Computed values

(C2H6)(CH4)(HCl)2(PClF2) [P1] | r2SCAN+rVV10 | shear elastic modulus 2 GPa | Young's modulus 6 GPa
zeta-Ti4N3 | r²SCAN | spread of the SC gap Δ(k) over the FS (r2SCAN, incl. any SOC correction) 52 % | intrinsic London penetration depth from r²SCAN, with any correction for spin-orbit coupling 67 nm | coherence length ξ of the defect-free superconductor from r2SCAN, with any correction for spin-orbit interaction 118 nm | λ⟨ω²⟩ (r2SCAN, with any SOC correction) 949 meV² | α²F-weighted log-average phonon energy from r2SCAN, including any correction for SOC 34.7 meV